- SrGaAlS4 in P4/nbm, tetragonal: PET-OMAD-S (machine-learned potential) lowest zone-center optical phonon frequency (negative if imaginary) 57.72 cm-1
- Cs3KAg2P2 in Pm, monoclinic: DFT-PBEsol lowest zone-center optical phonon frequency (negative if imaginary) 43.81 cm-1
- CaRhGa3 in I4mm, tetragonal: PET-OMAD-S (machine-learned potential) lowest zone-center optical phonon frequency (negative if imaginary) 84.78 cm-1
- Ga3Al3TeSe2S3 in P31m, trigonal, (0001) in-plane biaxial strain of +1%: HSE06+D3(BJ) lowest zone-center optical phonon frequency (negative if imaginary) 67.50 cm-1
- HfZr3Au8 in Immm: DFT-PBEsol lowest zone-center optical phonon frequency (negative if imaginary) 36.52 cm-1
- CaAgCuSi2 in I-4m2, at 3 GPa: PET-MAD-S 1.6 (machine-learned potential) lowest zone-center optical phonon frequency (negative if imaginary) 109.8 cm-1
- SrNiF6 in R-3m, rhombohedral: DFT (r2SCAN) lowest zone-center optical phonon frequency (negative if imaginary) -47.87 cm-1
- TiNbC2 in R3m, rhombohedral: DFT (r2SCAN) lowest zone-center optical phonon frequency (negative if imaginary) 187.4 cm-1
- Al7P6As in R3m, rhombohedral: PET-MAD-S 1.6 (machine-learned potential) lowest zone-center optical phonon frequency (negative if imaginary) 52.01 cm-1, average κL at 300 K 62.21 W m-1 K-1, phonon thermal conductivity κph in the plane normal to c at 300 K 73.92 W m-1 K-1, κL,c(300 K) 38.78 W m-1 K-1, average κL at 300 K (isotopically pure) 62.21 W m-1 K-1
- V2Pt3Zn in P4/mmm, tetragonal, uniaxial [001] strain of +0.75%: hybrid DFT (HSE06) lowest zone-center optical phonon frequency (negative if imaginary) 66.47 cm-1
- Sr3InO in Pm-3m: DFT (r2SCAN) lowest zone-center optical phonon frequency (negative if imaginary) 82.24 cm-1
- Cs3TeO4F in P-43m, cubic, (111) in-plane biaxial strain of +1.5%: DFT (r2SCAN) lowest zone-center optical phonon frequency (negative if imaginary) 27.50 cm-1, average high-frequency dielectric constant 2.432, n_avg (long-wavelength limit, mean over directions) 1.560, double refraction (ne − no) 0.001
- SrCaAuP in F-43m, cubic: DFT-PBEsol lowest zone-center optical phonon frequency (negative if imaginary) 78.50 cm-1, double refraction (ne − no) 0.000
- RuCuAl in P4/nmm: SevenNet-0 (machine-learned potential) lowest zone-center optical phonon frequency (negative if imaginary) 103.4 cm-1
- Hf4PtPd in P4/mmm: DFT (r2SCAN) lowest zone-center optical phonon frequency (negative if imaginary) 58.73 cm-1
- Sn2SiGe3 in P3m1: DFT-PBEsol lowest zone-center optical phonon frequency (negative if imaginary) 40.21 cm-1
- LuCuGa in P6_3/mmc, hexagonal: hybrid DFT (HSE06) lowest zone-center optical phonon frequency (negative if imaginary) 61.28 cm-1
- tetragonal BiOBr in P4/nmm, tetragonal: DFT-PBEsol lowest zone-center optical phonon frequency (negative if imaginary) 65.28 cm-1
- KAgC2 in P4/mmm, tetragonal, -2.25% biaxial (110) strain at constant perpendicular cell length: HISS lowest zone-center optical phonon frequency (negative if imaginary) 69.61 cm-1
- LaIr2Al2B in P4/mmm, tetragonal: DFT-PBEsol lowest zone-center optical phonon frequency (negative if imaginary) -31.50 cm-1
- MgAs2 in Pna2_1, orthorhombic: DFT (r2SCAN) lowest zone-center optical phonon frequency (negative if imaginary) 39.61 cm-1, average high-frequency dielectric constant 7.823, n_avg (long-wavelength limit, mean over directions) 2.797
- Ba4Tl3InAs4 in Cm, monoclinic: DFT (r2SCAN) lowest zone-center optical phonon frequency (negative if imaginary) 44.01 cm-1, average high-frequency dielectric constant 11.70, n_avg (long-wavelength limit, mean over directions) 3.421
- Ti4PdAu in Cmmm, orthorhombic: DFT-PBEsol lowest zone-center optical phonon frequency (negative if imaginary) -35.29 cm-1
- HfTiMo2 in P4/mmm, tetragonal: DFT-PBEsol lowest zone-center optical phonon frequency (negative if imaginary) 102.9 cm-1
- Mg3Pb2HgS6 in P3m1, trigonal, fixed Mg3Cd2HgS6 cell: DFT (r2SCAN) lowest zone-center optical phonon frequency (negative if imaginary) -41.12 cm-1
- In5Al3P8 in Cm, monoclinic: GFN1-xTB (tight binding) lowest zone-center optical phonon frequency (negative if imaginary) 41.08 cm-1
- Y3PdCu2 in P4/mmm, tetragonal: HSE12 lowest zone-center optical phonon frequency (negative if imaginary) 66.48 cm-1
- VFeCoGa in F-43m: N12 lowest zone-center optical phonon frequency (negative if imaginary) 216.4 cm-1
- TaNi2In in Fm-3m, cubic: MACE-MPA-0 (machine-learned potential) lowest zone-center optical phonon frequency (negative if imaginary) 110.0 cm-1
- HfGaAl2 in P4/mmm: DFT (LDA) lowest zone-center optical phonon frequency (negative if imaginary) 125.2 cm-1
- MgHgS2 in P-4m2, tetragonal: DFT-PBEsol lowest zone-center optical phonon frequency (negative if imaginary) 52.90 cm-1
- Cd3SeTe2 in P6_3mc, hexagonal: DFT-PBEsol lowest zone-center optical phonon frequency (negative if imaginary) 18.30 cm-1, average κL at 300 K 3.672 W m-1 K-1, phonon thermal conductivity κph in the plane normal to c at 300 K 3.750 W m-1 K-1, κL,c(300 K) 3.517 W m-1 K-1, average κL at 300 K (isotopically pure) 3.722 W m-1 K-1